Calculated properties

1. amorphous In-Ga-Zn oxide (In:Ga:Zn = 2:1:2), O atom (of those within 4 Å) whose 1s level changes most at an O vacancy (charge 0): r²SCAN with a full core hole (remark: such values missed their lab check; a learned potential made the glass; some sites may ionize in a larger cell) site-averaged O K-edge XANES onset energy (16 sites, 0.25 Mb cross-section criterion, 1 eV broadening, energy scale aligned with the measured ZnO peak) 531.86 eV, oxygen K-edge X-ray absorption threshold, lowest of 16 sites, taken where the cross section reaches 0.25 Mb with 1 eV broadening and calibration against the measured peak of ZnO 531.05 eV, max E_onset of the O K edge (16 sites, σ_abs = 0.25 Mb, broadening 1 eV, aligned to exp. ZnO peak) 532.45 eV, standard deviation (1σ) of the O K-edge absorption onset over 16 sites 0.52 eV, average O K-edge NEXAFS onset energy (4 sites each bonded to 2 Ga and 1 Zn, 0.25 Mb cross-section criterion, 1 eV broadening, aligned using the experimental ZnO peak) 532.42 eV, average O K-edge NEXAFS onset energy (4 sites each bonded to 2 In and 2 Zn, 0.25 Mb cross-section criterion, 1 eV broadening, aligned using the experimental ZnO peak) 531.58 eV
2. NbF5 + SiCl3 → NbF4 + SiCl3F (abstraction, gas phase): ωB97M-V//ωB97X-D3(BJ) (remark: this method missed its lab check on activation energies) doublet TS enthalpy relative to isolated reactants (T = 298 K) 6.5 kJ mol⁻¹
3. InGaZnO4 (amorphous), Ga atom (bonded to 4 O; 3.20 Å from the defect) at an O vacancy holding one H (charge -1; as H on metal; the missing O was bonded to 3 In and 1 Zn; nearest metals Zn at 1.6 Å, In at 2.0 Å, In at 2.3 Å, In at 2.5 Å and Ga at 3.6 Å): DFT-r2SCAN (remark: such values missed their lab check; a learned potential made the glass; metals trap two of the electrons, and in HSE06 such forms are almost never as stable as charge +1) nuclear quadrupole coupling constant C_Q of ⁷¹Ga -12.2 MHz, quadrupole asymmetry parameter η 0.53
4. gas-phase reaction GeMe3(iPr) → GeMe3 + iPr: ωB97M(2)//PBE0-D3(BJ) DH_298 (bond dissociation enthalpy) 317.0 kJ mol⁻¹
5. SrHfO3 perovskite, pseudomorphic (001) layer, equibiaxial strain -1%, crystal symmetry P21/m, pseudocubic axis convention a ≤ b: DFT (LDA) (remark: not checked against measurements) lattice parameter a 3.996 Å, lattice constant b 3.996 Å, lattice parameter c 4.068 Å, cell volume per formula unit 64.96 Å3, mean metal–anion–metal bridging angle between octahedra 155.1 deg, max(abs(α − 90°), abs(β − 90°), abs(γ − 90°)) 0.4 deg
6. aqueous reaction of OH⁻ with [B(OH)2F-OSiH3]⁻ (a cluster representing borosilicate glass) that breaks the B–O bond, dissociative reaction path, 1 M etchant, 3 added explicit waters: ωB97M-V/C-PCM//B3LYP-D4 (remark: this method missed its lab check; continuum solvation is poor at so high a charge) Δ‡G at 25 °C (greatest increase from the reactants or any preceding local minimum) 74.0 kJ mol⁻¹, log10(k_Eyring/s⁻¹) per bond at 25 °C with 1 mol/L etchant -0.2
7. amorphous In-Ga-Zn oxide (In:Ga:Zn = 1:3:2), O atom (bonded to 2 Ga and 1 Zn at 1.83 to 2.01 Å), defect-free, quenched sample 4: r²SCAN with semicore states (remark: such values missed their lab check; a learned potential made the glass) ¹⁷O QCC (C_Q) 3.62 MHz
8. monoclinic hafnium oxide, V_O-Ti_Hf, charge 0, spin 1, on the O site with 3 Hf at a mean 2.08 Å, about C1 symmetry, nucleus: Hf with 7 O at 2.06 to 2.26 Å, 3.33 Å from the atom with the most spin: DFT-HSE06 Voronoi atomic spin population ρ 0.007 electrons, d-orbital spin population in the atom's PAW sphere 0.006 electrons
9. WHfSi (Pnma), geometry optimized at the r²SCAN level, axis convention b < a < c: r²SCAN + SOC ρλ along the a axis at constant λ 21.6 ×10⁻¹⁶ Ω m², ρ₀λ product along b (constant mean free path approximation) 33.6 ×10⁻¹⁶ Ω m², c-axis ρ₀λ figure of merit in the constant-mean-free-path approximation 26.0 ×10⁻¹⁶ Ω m², ρ·λ (constant-MFP model, with ρ taken as 3/Tr σ) 26.2 ×10⁻¹⁶ Ω m²
10. Si(100)-(2×1), with one Cl on each dimer atom, etch step (*Si)2(*SiCl)SiCl + HCl(g) → (*Si)2SiCl2 + *SiHCl (HCl breaking the Si-Si dimer bond; biaxially strained by -2%), 1.14 nm² cell: transition-state theory on HSE06-D3(BJ)//r²SCAN+rVV10 with a ωB97M-V cluster correction (remark: r2SCAN+rVV10 missed its lab check on barriers) decadic logarithm of the barrier-crossing frequency per vacant site in s⁻¹ from the gas at 1 Torr and 25 °C -29.6, decadic logarithm of the barrier-crossing frequency per vacant site in s⁻¹ from the gas at 1 Torr and 250 °C -15.8, decadic logarithm of the barrier-crossing frequency per vacant site in s⁻¹ from the gas at 1 Torr and 600 °C -8.4, common logarithm of the rate coefficient in s⁻¹ for crossing the barrier from the adsorbed state at 25 °C -23.5, common logarithm of the rate coefficient in s⁻¹ for crossing the barrier from the adsorbed state at 250 °C -9.0
11. cubic diamond (carbon), O_C center, charge -1, spin 1/2, about Cs symmetry, nucleus: C with 3 C at 1.46 to 1.48 Å, 2.94 Å from the atom with the most spin: DD-PBE0 on HSE06 geometries isotropic HFCC for ¹³C 79.1 MHz, dipolar ¹³C hyperfine coupling constant T (A∥ = a_iso + 2T) 26.5 MHz, Voronoi atomic spin population ρ 0.221 electrons
12. gaseous ZnH(NEt2), name: (diethylamido)hydridozinc: ωB97M-V//ωB97X-D3(BJ) (remark: the ion is at best metastable) Zn-centred 4s character of the orbital holding the additional electron in the structurally relaxed anion 36 %, H-centred 1s character of the orbital holding the additional electron in the structurally relaxed anion 18 %, N-centred 2p character of the orbital holding the additional electron in the structurally relaxed anion 5 %, weight of the relaxed anion's excess-electron orbital outside the span of the occupied free-atom shells 37 %, r_rms of the extra electron's orbital in the relaxed anion 2.3 Å
13. gas-phase ion-pair formation e⁻ + SnCl3(SMe) → SnCl3⁻ + SMe⁺ + e⁻: PBE0-D3(BJ)//ωB97X-D3(BJ) (remark: not checked against measurements) minimum energy thermochemically required for the reaction at 0 K 7.79 eV
14. a Si dangling bond (backed by two O and one Ge) with added F near the interface of SiO2 on Ge(001), 1.1 Å into the amorphous SiO2 from interface 2: HISS (remark: one site in one model; shallow levels aren't counted; a lower structure may be missing) Fermi-level-independent charge state within the band gap of Ge 0.00 e
15. bare TiN(100) surface, butylamine adsorbed, A = 1.16 nm² per cell: transition-state theory on optB88-vdW//r²SCAN+rVV10 (remark: not checked against measurements) Arrhenius desorption activation energy of the intact molecule at 250 °C 1.22 eV, log10 of the rate constant for non-dissociative desorption in s⁻¹ at 150 °C 3.4, log10 of the rate constant for non-dissociative desorption in s⁻¹ at 250 °C 6.2, log10 of the rate constant for non-dissociative desorption in s⁻¹ at 350 °C 8.0, log10 of the rate constant for non-dissociative desorption in s⁻¹ at 450 °C 9.4
16. gas-phase dissociation MeCH=NH → CH3CNH + H, parent molecule: ethanimine: ωB97M-V//ωB97X-D3(BJ) (remark: not checked against measurements) energy required to break the bond at T = 0 K 4.04 eV
17. RuScGe (P-62m), r2SCAN-optimized geometry: DFT-HSE06 ρλ along the a axis at constant λ 594 ×10⁻¹⁶ Ω m², c-axis ρ₀λ figure of merit in the constant-mean-free-path approximation 12.2 ×10⁻¹⁶ Ω m², ρ·λ (constant-MFP model, with ρ taken as 3/Tr σ) 35.3 ×10⁻¹⁶ Ω m²
18. SnO2 (P42/mnm), slip by [110] on (001), between atomic planes 1.60 Å apart: LDA on r²SCAN geometries (remark: not checked against measurements; a relaxation didn't converge; the crystal came apart on this path, so it's no barrier to slip) unstable SFE with out-of-plane relaxation only 4815 mJ/m²
19. chlorine-covered silicon (001) 2×1 surface, neutral Ge atom on Si's site, A = 2.36 nm² per surface cell: RPBE//r²SCAN+rVV10 (remark: r2SCAN+rVV10 missed its lab check) layer-9-to-top-layer segregation energy, negative values favour segregation 0.26 eV, ΔE(9→2), negative when favorable -0.03 eV, energy change on moving the atom from the ninth to the third layer, between dimer rows -0.03 eV, segregation energy from the ninth to the third atomic layer (under a dimer row), negative if favourable 0.02 eV, E_seg(9→4), inter-row site, negative = favourable -0.04 eV, segregation energy from the ninth to the fourth atomic layer (under a dimer row), negative if favourable 0.04 eV
20. CH3CCC(CH3)O adsorbate on the Al/Ni-terminated NiAl(110) facet: rev-vdW-DF2 (remark: this method missed its lab check) adsorption energy E_ads (negative = bound) -2.66 eV, E_form (ref. CH4(g), H2O(g), H2(g)) 4.80 eV
21. cubic Laves phase LaAl2 (Fd-3m): DFT-r2SCAN (remark: not checked against measurements) total EPC strength λ 0.661, transport EPC constant λtr 0.635, Allen-Dynes logarithmic average phonon frequency 15.0 meV
22. antipolar Pbca phase of ZrO2 with Zn substituted on 3.12% of the cation sites and 1.56% of the O sites vacant for charge compensation, unstressed, disorder represented by a single Zr31ZnO63 quasirandom cell: DFT (LDA) (remark: not checked against measurements) shortest axis of the pseudocubic unit cell 4.983 Å, second-longest pseudocubic lattice parameter 5.041 Å, pseudocubic long-axis length 5.202 Å
23. Pd_Ru defect 1.3 Å beneath the Al-terminated (100) surface of RuAl: RPBE on rescaled rev-vdW-DF2 geometries (remark: the same calculation in rev-vdW-DF2 missed its lab check on pure metals) Pd-for-Ru substitution energy vs. solid palladium and ruthenium -0.49 eV, E_segr from a like site at 4.3 Å depth to this site (negative if exothermic) 0.42 eV
24. alpha-quartz silica, Sb_Si center, charge 0, spin 1/2, about C1 symmetry, nucleus: O with 1 Si at 1.61 Å and 1 Sb at 1.91 Å, 1.91 Å from the atom with the most spin: DFT-HSE06 ¹⁷O principal hyperfine coupling constant (smallest in magnitude) -36.9 MHz, principal component of A(¹⁷O) with the second-largest magnitude -37.1 MHz, principal component of A(¹⁷O) with the largest absolute value -48.3 MHz, core-polarization contribution to the ¹⁷O isotropic hyperfine coupling constant 1.61 MHz